Simulation summary

Pt2Rh, (0001) film, about 14 Å thick ({111} on the underlying cubic axes), with Au for the outermost Pt; PBEsol; density of states N(E) averaged over approximately EF ± 0.2 eV 1.597 states/eV per atom
Ba2Ni5Ge4 (C2/m), (100) surface, 16.2 Å film; r2SCAN (remark: doubtful); density of states N(E) averaged over approximately EF ± 0.2 eV 0.494 states/eV per atom
Hf2CH (R-3m, no. 166); LDA; density of states N(E) averaged over approximately EF ± 0.2 eV 0.481 states/eV per atom; average Fermi velocity 4.420 10⁵ m/s
PtNi2 (P2_1/m, no. 11); r2SCAN; density of states N(E) averaged over approximately EF ± 0.2 eV 0.847 states/eV per atom; spin polarisation of the electronic states near the Fermi level -63.84 %; highest spin magnetic moment among all atomic sites 0.951 Bohr magnetons
ScTaB2 (Pmn2_1, no. 31), (100) face, 7.8 Å slab; PBEsol; density of states N(E) averaged over approximately EF ± 0.2 eV 0.434 states/eV per atom
Mo3Se4 (R-3m); optB88-vdW; density of states N(E) averaged over approximately EF ± 0.2 eV 0.627 states/eV per atom
LaNi2Si2, (100)-oriented slab, approximately 8 Å thick, indexed in the ordered unit cell, with Ca on the outermost La sites; r2SCAN+rVV10 (remark: doubtful); density of states N(E) averaged over approximately EF ± 0.2 eV 0.503 states/eV per atom
Au3Cd (Pm-3m, no. 221); PBE; density of states N(E) averaged over approximately EF ± 0.2 eV 0.319 states/eV per atom
B2 HfRu (Pm-3m); PBE; density of states N(E) averaged over approximately EF ± 0.2 eV 0.235 states/eV per atom; average Fermi velocity 7.099 10⁵ m/s
L12 Ni3Pd; WC; density of states N(E) averaged over approximately EF ± 0.2 eV 1.709 states/eV per atom; average Fermi velocity 2.558 10⁵ m/s; spin polarisation of the electronic states near the Fermi level -79.83 %; highest spin magnetic moment among all atomic sites 0.740 Bohr magnetons
Sc3Al (P6_3/mmc, no. 194), (0001) face, 9.9 Å slab; r2SCAN+rVV10; density of states N(E) averaged over approximately EF ± 0.2 eV 1.443 states/eV per atom
MgHg2, (001) film, about 14 Å thick (on the ordered crystal's own axes), with Pb for the outermost Hg; revPBE; density of states N(E) averaged over approximately EF ± 0.2 eV 0.339 states/eV per atom